Calculated properties

## substitutional chlorine impurity (Cl_O) in low-density (4.75 g cm⁻³) amorphous InGaZnO4, O site originally coordinated by three Zn at 1.95, 2.00 and 2.05 Å and one In at 2.06 Å
HSE06 (relaxed in HSE06) results
remark: a learned potential made the glass; not checked against measurements; one site in one model; includes a lasting rearrangement of the glass
ΔE_rxn of O vacancy filling (½Cl2 reference, charge 0 → +1, EF = EC, negative when favored): -1.76 eV
ΔE_rxn of O vacancy filling (½Cl2 reference, charge +2 → +1, EF = EC, negative when favored): -2.18 eV